| compound | case | theory | remark | core-level Y 3d5/2 binding-energy shift (relative to the substrate's own line) [eV] |
|---|---|---|---|---|
| bare (111) slab of bixbyite-phase Y2O3 | surface Y atom (bonded to 5 O, and to 2 O of the adsorbate; 1.1 Å below the adsorbate-free surface's top heavy atom) beside reacted hexafluoroacetylacetone (enol) (split into C5HF6O2 (on Y) and H (on O)), 0.52 nm⁻² coverage | HSE06 ΔSCF on r2SCAN+rVV10 geometries | its lab check passed, but had no case like this; other products may be lower; less sure for a transition metal in a compound | 0.33 |